First-principles data

crystal	space group	system	theory	result
LaPdGa2Si	C2	In substituting for Si, 1 in every 5 substituted	r²SCAN+rVV10	D(E) averaged from about 0.4 eV below to about 0.4 eV above E_F 0.295 states/eV per atom
La3Ag2NiGa3	P-62m	-	SevenNet-l3i5 (machine-learned potential)	single-crystal elastic constant C44 20.04 GPa; maximum zone-centre vibrational frequency of the computational cell 134.1 cm-1; ν (Hill average) 0.378; polycrystalline longitudinal elastic wave velocity v_l 3.160 km s⁻¹; v_t (polycrystal) 1.401 km s⁻¹; elastic Debye temperature θ_D 164.9 K
BaI4	P-1	(010) face, 15.7 Å thick layer	DFT-HSE06	computed VBM–CBM gap 2.32 eV
Ta2NbO6	P42/mnm	-	SCAN+rVV10	D(E) averaged from about 0.4 eV below to about 0.4 eV above E_F 0.287 states/eV per atom